We ran HSE06 ΔSCF on r2SCAN geometries on a Zn atom (neighbours O at 1.82, 1.94 and 1.97 Å; nearest metal Ga at 2.67 Å; 1.77 Å from the defect) at an O vacancy (charge +2; the missing O was bonded to 1 Ga and 3 Zn; nearest metals Zn at 1.8 Å, Ga at 2.0 Å, Zn at 2.8 Å, Zn at 2.8 Å and In at 3.5 Å) in a-InGaZnO₄ at a low density of 5.24 g/cm³ (remark: not checked against measurements; a learned potential made the glass; includes a lasting rearrangement of the glass; without the cell's charged background, about 0.2 eV higher per unit of positive charge) and found that its Zn 2p core-level shift (CLS) from the mean Zn binding energy in the pristine film is 0.68 eV.